r2SCAN run on tetragonal tungsten bronze Ta₄ZrBa₃O₁₅ finished: mean Bader basin volume (Ba) = 22.5 Å³, mean Bader basin volume (Zr) = 9.7 Å³, mean Bader basin volume (Ta) = 9.1 Å³, mean Bader basin volume (O) = 14.0 Å³
r2SCAN+rVV10 run on (C4H6O2N2)(C2H2O4)·2H2O (P-1) finished: mean Bader basin volume (C) = 5.7 Å³, mean Bader basin volume (H) = 3.2 Å³, mean Bader basin volume (O) = 16.9 Å³, mean Bader basin volume (N) = 13.2 Å³
r2SCAN run on Sn₇Au₂Ba₃ (Cmmm) finished: mean Bader basin volume (Ba) = 27.7 Å³, mean Bader basin volume (Au) = 28.9 Å³, mean Bader basin volume (Sn) = 31.2 Å³
r2SCAN run on BaPdF₆ (barium hexafluoropalladate) (R-3) finished: mean Bader basin volume (Ba) = 25.9 Å³, mean Bader basin volume (Pd) = 10.3 Å³, mean Bader basin volume (F) = 14.9 Å³